Task: estimate the HSE06 on r²SCAN geometries result for an In atom (bonded to 6 O; 3.81 Å from the defect) at an O vacancy (charge +2; the missing O was bonded to 2 In and 1 Zn; nearest metals Zn at 1.9 Å, In at 2.2 Å, In at 2.3 Å, In at 3.2 Å and In at 3.5 Å) in amorphous 10:1:1 indium-gallium-zinc oxide (remark: such values missed their lab check, which had only other elements; a learned potential made the glass).
Answer: ¹¹⁵In quadrupolar coupling constant C_Q 210 MHz

Task: estimate the PBEsol on HSE06 geometries result for the N–Li complex (N_{O}–Li_{i}) in β-gallia (charge +1, spin 1/2, on the O site with 3 Ga at a mean 1.87 Å, about C1 symmetry, nucleus: Ga with 4 O at 1.82 to 1.88 Å, 3.41 Å from the atom with the most spin).
Answer: ⁶⁹Ga quadrupole coupling constant 17.1 MHz and ∫(ρ↑ − ρ↓) dV over the atom's Voronoi cell -0.001 electrons

Task: estimate the HSE06 hybrid DFT result for Si self-diffusion along the Σ9 (114)[1-10] symmetric tilt grain boundary in diamond-cubic Si (charge 0) (remark: not checked against measurements).
Answer: diffusion activation energy along [1-10], including any defect formation 2.83 eV and diffusion activation energy along [22-1], including any defect formation 3.49 eV

Task: estimate the HSE06 on r²SCAN geometries result for an O atom (bonded to 2 In and 2 Ga at 1.97 to 2.19 Å) in a-In-Ga-O (cation ratio In:Ga = 2:1) (defect-free, quenched sample 5) (remark: such values missed their lab check; a learned potential made the glass).
Answer: oxygen-17 quadrupolar coupling C_Q 3.16 MHz